Relaxed structures from a DFT study of interstitial O near the interface of HfO2/SiO2 on Si(110)

They can include metastable forms and reference structures, such as a clean host or a free molecule. Learned potentials proposed many of the starting structures, and made any amorphous part.

A periodic cell (H4Hf34O131Si122), relaxed in r2SCAN:
291
Lattice="10.8885 0 0 0 11.549 0 -0.6497 0.8591 35.8661" pbc="T T T"
Si 2.395 5.86 0.16
Si 6.705 7.983 0.249
Si 2.538 9.875 0.241
Si 6.753 3.969 0.332
Si 8.014 6.007 0.259
Si 1.176 7.918 0.309
Si 7.9 10.043 0.334
Si 6.493 0.383 0.517
Si 2.58 2.144 0.46
Si 8.095 2.058 0.51
Si 1.099 3.949 0.527
Si 1.224 0.237 0.552
Si 3.92 5.973 2.073
Si 5.299 7.918 2.173
Si 3.881 9.812 2.214
Si 5.35 4.079 2.262
Si 9.329 5.988 2.259
Si 10.719 7.924 2.275
Si 9.323 9.861 2.265
Si 5.176 0.217 2.395
Si 10.758 0.181 2.444
Si 9.428 2.109 2.413
Si 3.927 2.191 2.367
Si 10.689 4.065 2.437
Si 2.587 5.997 4.109
Si 6.633 0.198 4.24
Si 6.654 4.084 4.219
Si 8.002 6.007 4.199
Si 1.184 7.903 4.202
Si 6.61 7.904 4.153
Si 2.563 9.807 4.19
Si 7.987 9.82 4.207
Si 1.241 0.198 4.299
Si 7.979 2.131 4.258
Si 2.54 2.17 4.262
Si 1.202 4.099 4.298
Si 5.283 4.075 6.132
Si 3.909 5.992 6.093
Si 9.358 5.999 6.129
Si 5.274 7.905 6.09
Si 10.734 7.909 6.144
Si 3.929 9.829 6.12
Si 9.352 9.827 6.142
Si 5.275 0.215 6.15
Si 10.718 0.208 6.16
Si 9.362 2.144 6.182
Si 3.927 2.151 6.158
Si 10.72 4.08 6.214
Si 1.213 0.213 8.039
Si 7.991 5.995 8.035
Si 6.617 7.898 8.015
Si 6.627 0.226 8.074
Si 2.566 2.15 8.08
Si 8.006 2.145 8.122
Si 1.199 4.067 8.143
Si 6.637 4.065 8.061
Si 2.568 5.982 8.066
Si 1.221 7.922 8.057
Si 2.576 9.841 8.058
Si 7.971 9.828 8.067
Si 9.408 6.019 9.907
Si 5.257 7.89 9.932
Si 10.7 11.748 9.898
Si 3.877 2.168 10.039
Si 5.298 4.056 10.001
Si 3.901 5.95 10.034
Si -0.143 7.939 9.967
Si 3.939 9.827 9.997
Si 9.348 9.838 9.982
Si 5.258 11.778 9.988
Si 9.396 2.143 10.053
Si -0.172 4.096 10.08
Si 1.22 11.705 11.718
Si 6.833 4.066 11.807
Si 8.085 6.038 11.802
Si 6.691 7.906 11.771
Si 2.348 2.207 11.879
Si 1.252 7.887 11.864
Si 2.588 9.818 11.933
Si 8.021 9.852 11.941
Si 6.641 11.789 11.877
Si 8.056 2.091 12.004
Si 2.533 5.95 12.002
Si 0.976 4.104 12.16
Si 5.358 4.13 13.539
Si 5.118 0.449 13.629
Si 3.823 2.37 13.617
Si 5.395 8.029 13.686
Si 0.151 11.468 13.727
Si 4.06 6.036 13.819
Si 9.254 6.148 13.819
Si -0.053 7.851 13.774
Si 9.482 9.698 13.825
Si 4.095 9.926 13.773
Si 9.01 2.189 14.216
Si 10.357 4.168 14.188
O 10.334 1.261 14.286
O 1.488 11.409 14.716
H 5.809 0.705 14.891
H 8.262 6.393 14.903
O 6.403 8.36 14.942
O 3.282 2.807 15.15
O 5.628 3.985 15.209
O 0.839 7.93 15.188
O 3.5 5.505 15.313
O 8.787 9.388 15.298
O 8.044 1.631 15.431
O 3.9 9.686 15.407
O 0.258 4.317 15.655
Si 4.104 4.059 15.863
Si 7.301 9.258 15.936
O 6.85 10.812 16.117
Si 1.341 11.454 16.325
Si 7.545 0.644 16.646
Si 0.928 8.624 16.638
O 0.41 10.168 16.664
O 0.662 1.213 16.906
Si 3.5 9.847 16.941
O 2.763 11.286 17.062
Si -0.128 4.509 17.204
O 2.448 8.628 17.209
O 7.223 8.497 17.344
O 9.39 5.369 17.366
O 4.058 3.949 17.453
O 6.432 1.405 17.564
O 8.766 11.76 17.628
O -0.023 7.911 17.702
O 10.433 3.137 17.989
O 1.058 5.242 18.029
O 4.606 9.835 18.126
Si 0.529 1.918 18.338
O 7.038 5.89 18.641
Si 8.627 5.751 18.716
O 1.958 2.337 19.001
Si 6.489 1.808 19.137
O 8.971 7.325 19.175
Hf 6.852 7.946 19.174
O 7.289 3.174 19.343
Si 10.48 7.975 19.252
Hf 3.65 3.728 19.365
Hf 9.127 11.142 19.461
O -0.056 0.969 19.557
Si 1.241 5.525 19.635
O 4.775 7.869 19.695
Si 4.246 9.448 19.684
O 4.99 2.063 19.791
O 2.826 5.573 19.871
O 10.385 9.435 19.945
O 7.721 9.639 19.857
O 7.259 0.623 19.982
O 0.566 6.957 20.04
O 8.992 4.981 20.096
O 2.749 9.79 20.123
O 0.569 4.333 20.493
O 5.022 4.785 20.528
Hf 6.997 4.554 20.742
O 5.247 10.093 20.774
O 6.72 6.724 21.019
Hf 1.613 1.476 21.054
O 2.987 2.97 21.155
Hf 4.503 6.638 21.444
O 9.059 11.304 21.499
Hf 6.927 10.781 21.605
O 3.176 12.036 21.769
Hf 10.096 4.664 21.936
Hf 4.584 2.111 21.992
O 3.099 7.97 22.032
O 0.727 11.203 21.976
O 6.393 3.059 22.067
O 9.557 7.449 22.09
Hf 2.495 10.003 22.135
Hf 10.006 9.439 22.211
O 8.077 5.027 22.546
O 7.808 9.221 22.581
O 5.652 12.01 22.625
O 9.451 2.874 22.688
O 1.018 2.156 22.823
O 3.395 5.578 22.815
Hf 7.746 7.137 22.811
O 0.952 8.789 22.938
O 0.525 5.55 22.999
O 5.616 7.403 23.114
Hf 10.146 0.877 23.22
Hf 1.783 6.987 23.458
O 3.752 2.892 23.738
Hf 7.584 2.91 23.749
O 3.784 10.03 23.758
O 8.229 0.965 23.866
O 9.795 10.49 23.876
O 5.975 4.686 24.449
Hf 4.009 4.83 24.546
Hf 4.875 8.499 24.622
O 6.291 10.128 24.619
Hf 4.973 11.68 24.578
Hf 1.902 2.295 24.742
O 6.054 1.878 24.791
O 8.335 6.75 24.756
O 3.326 7.138 24.845
O 0.182 1.144 25.006
O 3.129 0.769 25.257
O 2.068 4.278 25.277
O 0.678 6.817 25.364
Hf 8.281 10.546 25.394
O 7.96 3.525 25.646
Hf 7.15 5.456 26.009
O 5.861 7.088 26.001
O 9.733 9.241 26.004
Hf 9.795 7.358 26.124
O 8.863 12.039 26.476
O 4.513 9.247 26.601
O 5.276 11.814 26.638
Hf 6.444 2.353 26.736
O 3.883 5.422 26.651
Hf 1.739 5.683 26.807
O 1.59 2.047 26.883
Hf -0.114 12.069 27.046
O 7.374 9.822 27.054
O 4.394 2.573 27.172
O 8.575 6.15 27.332
Hf 3.253 0.797 27.408
O 6.225 4.287 27.398
O 1.734 10.842 27.377
Hf 4.456 7.346 27.461
O 0.133 4.668 27.565
O 2.443 7.555 27.611
Hf 5.741 10.208 27.92
O -0.126 7.417 27.988
Hf 1.115 9.048 28.263
Hf 4.39 4.183 28.414
O 6.797 1.675 28.528
O -0.439 1.754 28.485
O 2.45 4.559 28.475
O -0.516 10.454 28.465
Hf 1.029 3.044 28.698
O 5.363 8.504 28.939
Hf 9.764 5.676 28.976
O 4.892 6.062 29.028
O 4.296 11.44 29.013
O 2.629 1.835 29.258
O 8.009 11.3 29.624
O 8.246 4.626 29.728
Si 9.472 10.633 29.81
Si 7.295 1.169 29.966
O 0.186 4.341 30.129
O 1.721 8.981 30.078
O 4.678 3.295 30.305
O 9.146 9.16 30.288
Hf 4.098 1.141 30.587
O 8.338 2.192 30.63
O 9.745 6.746 30.646
Hf 5.347 7.214 30.637
O 6.023 0.916 30.923
O -0.517 11.462 30.862
Si 8.165 3.744 31.072
O 7.214 7.507 31.062
Si 8.772 7.896 31.197
O 3.981 8.402 31.366
Si 2.386 8.483 31.486
O 0.412 2.299 31.616
Si 0.045 3.887 31.697
Si 5.181 4.043 31.707
O 4.81 5.589 31.709
O 6.779 3.899 31.881
O 1.794 7.026 31.88
Si -0.247 0.885 32.108
O 9.385 4.08 32.111
O 3.269 11.765 32.106
O 1.099 4.646 32.658
O 9.007 8.361 32.731
O 1.984 9.49 32.675
O 4.412 3.091 32.802
O 9.264 1.117 32.918
Si 2.26 11.017 33.126
O 0.832 11.764 33.09
Si 1.285 6.191 33.157
O -0.183 6.631 33.644
Si 9.583 7.695 34.063
Si 4.345 3.058 34.432
Si 8.958 1.165 34.495
O 2.27 6.411 34.45
O 2.738 10.956 34.687
O 8.133 2.503 34.911
O 2.801 3.071 34.914
O 5.107 4.411 34.931
O 8.417 6.903 34.858
H 5.149 8.819 34.926
O 8.186 11.34 34.9
O 5.027 1.692 34.993
O -0.631 8.845 34.984
O -0.507 1.284 35.214
H -0.5 4.632 35.257

A periodic cell (H4Hf34O131Si122), relaxed in r2SCAN:
291
Lattice="10.8885 0 0 0 11.549 0 -0.6497 0.8591 35.8661" pbc="T T T"
Si 2.389 5.846 0.157
Si 6.697 7.963 0.239
Si 2.535 9.859 0.237
Si 6.747 3.952 0.325
Si 8.009 5.989 0.251
Si 1.171 7.904 0.306
Si 7.891 10.024 0.319
Si 2.572 2.128 0.446
Si 1.217 0.219 0.543
Si 6.484 0.365 0.504
Si 8.088 2.038 0.497
Si 1.092 3.934 0.516
Si 3.913 5.954 2.065
Si 5.292 7.899 2.165
Si 3.874 9.793 2.21
Si 9.315 9.842 2.25
Si 5.343 4.06 2.254
Si 9.322 5.969 2.253
Si 10.711 7.906 2.268
Si 5.168 0.198 2.383
Si 10.751 0.161 2.434
Si 9.421 2.089 2.4
Si 3.918 2.173 2.355
Si 10.682 4.045 2.427
Si 2.578 5.976 4.098
Si 6.603 7.883 4.144
Si 6.625 0.178 4.226
Si 7.972 2.11 4.244
Si 6.645 4.062 4.211
Si 7.994 5.985 4.192
Si 1.175 7.882 4.194
Si 2.554 9.786 4.184
Si 7.979 9.799 4.193
Si 1.234 0.178 4.289
Si 2.531 2.151 4.251
Si 1.192 4.08 4.292
Si 5.266 0.192 6.136
Si 10.71 0.188 6.147
Si 3.918 2.129 6.146
Si 5.273 4.054 6.124
Si 3.898 5.969 6.08
Si 9.344 5.977 6.125
Si 5.266 7.882 6.081
Si 10.723 7.883 6.134
Si 3.921 9.805 6.113
Si 9.348 9.805 6.125
Si 9.352 2.122 6.168
Si 10.71 4.059 6.21
Si 7.978 5.974 8.036
Si 1.208 7.89 8.047
Si 6.604 7.885 8.009
Si 2.561 9.809 8.046
Si 7.965 9.806 8.045
Si 1.21 11.736 8.022
Si 6.619 0.2 8.055
Si 2.558 2.125 8.069
Si 7.994 2.125 8.103
Si 1.188 4.04 8.142
Si 6.625 4.043 8.056
Si 2.562 5.954 8.054
Si 9.401 5.987 9.905
Si 5.244 7.886 9.929
Si 10.682 11.721 9.864
Si 3.876 2.133 10.023
Si 9.382 2.109 10.03
Si 5.299 4.023 10.005
Si 3.92 5.937 10.005
Si -0.156 7.912 9.958
Si 3.886 9.813 10.007
Si 9.334 9.81 9.961
Si 5.232 11.736 9.955
Si -0.174 4.066 10.09
Si 6.838 4.005 11.82
Si 8.079 5.983 11.802
Si 6.684 7.858 11.768
Si 1.104 11.731 11.752
Si 6.605 11.726 11.839
Si 2.359 2.167 11.863
Si 1.23 7.88 11.861
Si 8.011 9.805 11.922
Si 8.035 2.003 11.967
Si 2.563 5.968 11.957
Si 2.509 9.844 11.952
Si 1.075 4.114 12.123
Si 5.355 4.07 13.543
Si 5.107 0.391 13.616
Si 3.813 2.316 13.623
Si 5.363 7.965 13.667
Si 4.07 9.878 13.744
Si -0.15 11.66 13.695
Si 4.057 5.983 13.79
Si 9.269 6.117 13.8
Si -0.073 7.84 13.777
Si 9.456 9.688 13.832
Si 9.047 1.652 14.113
Si -0.245 4.319 14.206
O 9.725 3.04 14.597
O 1.196 11.877 14.681
H 5.817 0.604 14.875
H 8.306 6.287 14.925
O 6.328 8.232 14.969
O 3.26 2.775 15.147
O 5.611 3.939 15.216
O 0.826 7.803 15.191
O 8.06 1.187 15.336
O 3.492 5.474 15.288
O 8.679 9.383 15.262
O 3.808 9.648 15.366
O 0.514 4.602 15.653
Si 4.083 4.031 15.856
Si 7.23 9.134 15.95
O 6.674 10.637 16.227
Si 1.228 11.524 16.248
O 0.407 10.137 16.373
Si 0.907 8.613 16.58
Si 7.485 0.431 16.66
Si 3.428 9.893 16.898
O 2.686 11.338 16.912
O 0.465 1.099 17.057
Si 0.027 4.654 17.188
O 2.393 8.672 17.219
O 7.243 8.352 17.346
O 4.021 3.939 17.449
O 9.516 5.468 17.374
O 6.461 1.348 17.541
O 8.71 11.565 17.639
O -0.072 8.027 17.699
O -0.322 3.261 17.921
O 1.188 5.364 18.065
O 4.519 9.907 18.095
Si 0.495 1.968 18.39
Si 8.707 5.75 18.724
O 7.113 5.842 18.658
O 1.96 2.296 19.016
Si 6.49 1.784 19.112
O 9.016 7.317 19.237
Hf 6.884 7.908 19.202
O 7.307 3.14 19.316
Si 10.497 8.03 19.263
Hf 3.655 3.731 19.372
Hf 9.12 11.159 19.506
O -0.16 1.109 19.643
Si 1.319 5.63 19.675
O 4.804 7.905 19.67
Si 4.233 9.474 19.653
O 4.988 2.062 19.758
O 2.903 5.644 19.939
O 7.708 9.623 19.871
O 7.247 0.61 19.987
O 0.642 7.066 20.04
O 10.38 9.481 19.972
O 9.047 4.937 20.086
O 2.732 9.784 20.121
O 0.634 4.423 20.494
O 5.055 4.758 20.498
Hf 7.033 4.533 20.709
O 5.216 10.135 20.752
O 6.718 6.697 21.014
Hf 1.616 1.476 21.073
O 2.999 2.974 21.154
Hf 4.49 6.621 21.408
O 9.027 11.295 21.546
Hf 6.907 10.755 21.61
O 3.182 12.038 21.781
Hf 10.125 4.648 21.936
Hf 4.6 2.111 21.987
O 3.108 7.966 22.026
O 0.727 11.214 21.976
O 6.41 3.051 22.052
O 9.562 7.45 22.101
Hf 2.502 9.999 22.131
Hf 9.999 9.437 22.235
O 8.104 5.018 22.525
O 7.8 9.201 22.591
O 5.663 12.012 22.63
O 9.456 2.864 22.682
O 1.021 2.179 22.827
O 3.412 5.575 22.81
Hf 7.747 7.115 22.814
O 0.961 8.794 22.944
O 0.531 5.555 23.012
O 5.624 7.401 23.103
Hf 10.146 0.881 23.23
Hf 1.796 6.991 23.461
O 3.767 2.89 23.731
Hf 7.59 2.911 23.749
O 3.798 10.026 23.751
O 8.245 0.977 23.905
O 9.802 10.491 23.896
O 5.994 4.685 24.439
Hf 4.026 4.831 24.54
Hf 4.893 8.493 24.611
O 6.301 10.131 24.621
Hf 4.978 11.679 24.578
Hf 1.915 2.297 24.744
O 6.056 1.881 24.792
O 8.349 6.729 24.754
O 3.341 7.134 24.841
O 0.196 1.147 25.009
O 3.135 0.769 25.258
O 2.085 4.279 25.273
O 0.695 6.821 25.367
Hf 8.286 10.548 25.407
O 7.97 3.522 25.647
Hf 7.161 5.449 26.012
O 5.875 7.085 25.995
O 9.726 9.226 26.008
Hf 9.805 7.346 26.124
O 8.878 12.037 26.492
O 3.898 5.418 26.647
O 4.523 9.244 26.595
O 5.28 11.813 26.638
Hf 6.456 2.345 26.738
Hf 1.753 5.68 26.805
O 1.603 2.051 26.885
Hf -0.1 12.07 27.05
O 7.379 9.83 27.067
O 4.405 2.571 27.173
O 8.583 6.145 27.334
Hf 3.262 0.798 27.41
O 6.238 4.278 27.399
O 1.745 10.841 27.376
Hf 4.467 7.344 27.454
O 0.145 4.668 27.564
O 2.454 7.551 27.607
Hf 5.739 10.207 27.92
O -0.117 7.413 27.989
Hf 1.125 9.044 28.26
Hf 4.402 4.181 28.413
O 6.806 1.658 28.527
O -0.424 1.754 28.491
O 2.462 4.561 28.476
O -0.503 10.452 28.463
Hf 1.042 3.046 28.699
O 5.36 8.504 28.939
Hf 9.774 5.673 28.977
O 4.907 6.06 29.022
O 4.302 11.439 29.016
O 2.639 1.836 29.261
O 8.026 11.295 29.639
O 8.254 4.625 29.73
Si 9.49 10.629 29.812
Si 7.306 1.163 29.968
O 0.194 4.337 30.13
O 1.732 8.976 30.073
O 4.693 3.292 30.3
O 9.172 9.155 30.291
Hf 4.107 1.14 30.592
O 8.344 2.192 30.628
O 9.752 6.739 30.649
Hf 5.353 7.212 30.633
O 6.032 0.911 30.925
O -0.491 11.456 30.859
O 7.222 7.51 31.047
Si 8.171 3.742 31.073
Si 8.78 7.893 31.194
O 3.988 8.397 31.37
Si 2.393 8.479 31.484
O 0.42 2.296 31.62
Si 0.051 3.883 31.698
Si 5.189 4.039 31.704
O 4.817 5.585 31.705
O 6.786 3.897 31.884
O 1.798 7.023 31.878
Si -0.236 0.879 32.108
O 9.391 4.077 32.112
O 3.278 11.76 32.109
O 1.106 4.642 32.657
O 9.002 8.352 32.731
O 1.985 9.488 32.67
O 4.413 3.082 32.791
O 9.268 1.101 32.909
Si 2.267 11.012 33.126
O 0.842 11.765 33.097
Si 1.288 6.187 33.154
O -0.18 6.625 33.64
Si 9.58 7.683 34.061
Si 4.339 3.044 34.422
O 2.272 6.405 34.448
Si 8.95 1.145 34.483
O 2.743 10.94 34.688
O 8.124 2.485 34.897
O 2.795 3.055 34.901
O 5.1 4.396 34.924
O 8.416 6.885 34.853
H 5.139 8.795 34.918
O 8.172 11.321 34.882
O 5.021 1.677 34.98
O 10.25 8.834 34.983
O -0.521 1.26 35.212
H -0.508 4.619 35.248

A periodic cell (H4Hf34O131Si122, charge +1, net moment 1 μB), relaxed in r2SCAN:
291
Lattice="10.8885 0 0 0 11.549 0 -0.6497 0.8591 35.8661" pbc="T T T"
Si 2.389 5.841 0.143
Si 8.011 5.985 0.243
Si 6.692 7.959 0.231
Si 2.537 9.855 0.225
Si 6.745 3.95 0.322
Si 1.168 7.902 0.297
Si 7.886 10.02 0.311
Si 2.569 2.125 0.437
Si 1.215 0.215 0.537
Si 6.479 0.364 0.5
Si 8.088 2.034 0.491
Si 1.087 3.932 0.509
Si 3.909 5.951 2.058
Si 9.32 5.968 2.249
Si 5.291 7.893 2.157
Si 3.87 9.791 2.204
Si 9.313 9.84 2.244
Si 3.914 2.173 2.35
Si 5.342 4.056 2.252
Si 10.713 7.901 2.263
Si 5.164 0.194 2.38
Si 10.753 0.155 2.432
Si 9.42 2.087 2.396
Si 10.684 4.04 2.424
Si 2.579 5.972 4.092
Si 6.599 7.884 4.137
Si 6.62 0.179 4.223
Si 2.532 2.145 4.247
Si 7.971 2.106 4.239
Si 6.642 4.062 4.21
Si 7.993 5.98 4.188
Si 1.172 7.88 4.191
Si 2.553 9.78 4.178
Si 7.978 9.796 4.186
Si 1.231 0.178 4.287
Si 1.191 4.08 4.29
Si 5.265 0.188 6.134
Si 10.708 0.184 6.143
Si 3.913 2.131 6.147
Si 5.273 4.049 6.124
Si 3.894 5.969 6.076
Si 9.34 5.978 6.122
Si 5.266 7.876 6.077
Si 10.721 7.88 6.13
Si 3.915 9.807 6.112
Si 9.343 9.806 6.12
Si 9.348 2.123 6.166
Si 10.71 4.054 6.207
Si 1.202 0.192 8.022
Si 2.56 5.952 8.05
Si 7.979 5.969 8.035
Si 1.202 7.894 8.043
Si 6.601 7.887 8.005
Si 2.557 9.808 8.046
Si 7.964 9.802 8.041
Si 6.615 0.201 8.057
Si 2.555 2.123 8.069
Si 7.993 2.12 8.102
Si 1.181 4.045 8.144
Si 6.62 4.045 8.057
Si 9.397 5.992 9.909
Si 5.242 7.885 9.926
Si 10.677 11.715 9.865
Si 3.87 2.136 10.027
Si 9.373 2.114 10.036
Si 5.296 4.022 10.008
Si 3.911 5.943 10.003
Si -0.154 7.909 9.959
Si 3.88 9.816 10.008
Si 9.325 9.811 9.963
Si 5.23 11.734 9.954
Si -0.174 4.06 10.097
Si 6.832 4.02 11.821
Si 8.082 5.989 11.809
Si 6.678 7.864 11.764
Si 1.093 11.729 11.754
Si 6.597 11.73 11.845
Si 2.351 2.16 11.86
Si 1.225 7.886 11.866
Si 8.013 9.803 11.93
Si 8.025 2.005 11.969
Si 2.558 5.961 11.959
Si 2.514 9.84 11.957
Si 1.069 4.115 12.132
Si 5.35 4.066 13.546
Si 5.104 0.394 13.624
Si 3.799 2.322 13.625
Si 5.368 7.959 13.671
Si -0.153 11.665 13.701
Si 4.042 5.99 13.797
Si 9.265 6.121 13.81
Si -0.066 7.836 13.79
Si 9.454 9.689 13.847
Si 4.068 9.88 13.76
Si 9.029 1.655 14.12
Si -0.246 4.319 14.217
O 9.717 3.041 14.589
O 1.187 0.366 14.677
H 5.792 0.652 14.889
H 8.3 6.279 14.932
O 6.343 8.232 14.954
O 3.255 2.779 15.143
O 5.601 3.948 15.211
O 0.836 7.795 15.192
O 8.045 1.186 15.332
O 3.483 5.471 15.283
O 8.683 9.373 15.27
O 3.825 9.622 15.373
O 0.512 4.601 15.653
Si 4.076 4.032 15.868
Si 7.229 9.133 15.959
O 6.67 10.639 16.202
Si 1.234 11.532 16.242
O 0.423 10.137 16.327
Si 0.909 8.616 16.582
Si 7.479 0.427 16.668
Si 3.434 9.893 16.906
O 2.702 11.343 16.878
O 0.467 1.087 17.068
Si 0.026 4.655 17.195
O 2.392 8.679 17.223
O 7.231 8.352 17.346
O 9.515 5.468 17.369
O 6.454 1.343 17.542
O 4.016 3.937 17.451
O 8.709 11.554 17.63
O -0.082 8.047 17.692
O -0.319 3.257 17.912
O 1.189 5.373 18.058
O 4.521 9.916 18.099
Si 0.495 1.967 18.399
O 7.112 5.847 18.65
Si 8.704 5.751 18.722
O 1.96 2.294 19.018
Si 6.486 1.784 19.117
O 9.018 7.319 19.231
Hf 6.882 7.907 19.216
O 7.303 3.141 19.308
Si 10.494 8.037 19.262
Hf 3.655 3.734 19.388
Hf 9.115 11.161 19.511
O -0.167 1.111 19.646
Si 1.322 5.637 19.671
O 4.804 7.909 19.669
Si 4.236 9.478 19.662
O 4.985 2.062 19.76
O 2.905 5.647 19.934
O 7.708 9.624 19.868
O 7.245 0.609 19.985
O 0.649 7.077 20.027
O 10.379 9.487 19.969
O 9.046 4.935 20.08
O 2.735 9.792 20.122
O 0.633 4.43 20.484
O 5.057 4.761 20.5
Hf 7.035 4.531 20.71
O 5.221 10.136 20.758
O 6.723 6.698 21.01
Hf 1.617 1.471 21.08
O 2.999 2.975 21.157
Hf 4.492 6.625 21.416
O 9.026 11.295 21.545
Hf 6.909 10.757 21.622
O 3.185 12.039 21.789
Hf 10.127 4.646 21.935
Hf 4.6 2.113 21.998
O 6.413 3.05 22.05
O 3.109 7.968 22.025
O 0.728 11.214 21.977
O 9.566 7.45 22.094
Hf 2.505 10 22.138
Hf 10.003 9.438 22.237
O 8.108 5.02 22.52
O 7.804 9.199 22.588
O 5.665 12.014 22.633
O 9.457 2.864 22.681
O 1.023 2.181 22.828
O 3.414 5.575 22.808
Hf 7.754 7.114 22.816
O 0.963 8.794 22.946
O 0.534 5.553 23.008
O 5.628 7.4 23.1
Hf 10.147 0.883 23.235
Hf 1.796 6.99 23.464
O 3.769 2.894 23.733
Hf 7.591 2.911 23.751
O 3.802 10.024 23.754
O 8.246 0.977 23.904
O 9.802 10.49 23.896
O 5.998 4.686 24.438
Hf 4.031 4.837 24.544
Hf 4.899 8.492 24.614
O 6.307 10.13 24.619
Hf 4.982 11.678 24.583
Hf 1.917 2.3 24.747
O 6.058 1.882 24.793
O 8.355 6.732 24.754
O 3.347 7.13 24.839
O 0.198 1.148 25.011
O 3.14 0.77 25.258
O 2.089 4.282 25.275
O 0.698 6.822 25.366
Hf 8.291 10.546 25.413
O 7.975 3.521 25.647
Hf 7.167 5.449 26.013
O 5.879 7.084 25.995
O 9.737 9.231 26.012
Hf 9.809 7.35 26.125
O 8.878 12.039 26.495
O 3.901 5.419 26.65
O 4.529 9.243 26.596
O 5.286 11.812 26.64
Hf 6.462 2.344 26.739
Hf 1.756 5.682 26.808
O 1.606 2.051 26.885
O 7.385 9.823 27.07
Hf -0.098 12.069 27.052
O 4.41 2.569 27.174
O 8.588 6.147 27.334
Hf 3.265 0.797 27.409
O 6.242 4.278 27.398
O 1.749 10.841 27.376
Hf 4.472 7.344 27.456
O 0.147 4.667 27.565
O 2.46 7.553 27.607
Hf 5.745 10.206 27.921
O -0.109 7.41 27.989
Hf 1.131 9.044 28.258
Hf 4.405 4.181 28.41
O -0.418 1.75 28.496
O 6.808 1.659 28.531
O 2.465 4.563 28.477
O -0.499 10.45 28.465
Hf 1.047 3.046 28.695
O 5.362 8.504 28.943
Hf 9.779 5.672 28.974
O 4.912 6.059 29.025
O 4.306 11.437 29.016
O 2.645 1.837 29.26
O 8.032 11.297 29.643
O 8.257 4.627 29.732
Si 9.494 10.627 29.812
Si 7.31 1.163 29.971
O 0.197 4.332 30.132
O 1.738 8.98 30.074
O 4.697 3.291 30.3
O 9.173 9.154 30.292
Hf 4.112 1.139 30.585
O 8.349 2.192 30.633
Hf 5.357 7.213 30.631
O 9.76 6.736 30.652
O 6.036 0.912 30.929
O -0.483 11.449 30.864
Si 8.174 3.743 31.073
O 7.225 7.504 31.051
Si 8.783 7.888 31.188
O 3.993 8.396 31.379
Si 2.398 8.482 31.482
O 0.425 2.293 31.632
Si 0.053 3.88 31.697
Si 5.194 4.042 31.698
O 4.818 5.586 31.709
O 6.79 3.898 31.888
O 1.799 7.026 31.878
Si -0.23 0.875 32.107
O 9.394 4.075 32.117
O 3.279 11.766 32.111
O 1.105 4.641 32.662
O 9.006 8.348 32.73
O 1.988 9.487 32.673
O 4.416 3.086 32.79
O 9.27 1.096 32.908
Si 1.292 6.185 33.147
Si 2.268 11.013 33.12
O 0.841 11.763 33.11
O -0.168 6.627 33.66
Si 9.582 7.681 34.055
Si 4.337 3.043 34.413
O 2.28 6.399 34.447
Si 8.944 1.142 34.474
O 2.748 10.94 34.688
O 8.119 2.482 34.894
O 2.793 3.054 34.9
O 5.094 4.393 34.932
O 8.419 6.881 34.854
H 5.132 8.788 34.914
O 8.161 11.32 34.877
O 5.015 1.677 34.983
O 10.238 8.834 34.991
O -0.537 1.253 35.225
H -0.522 4.608 35.249
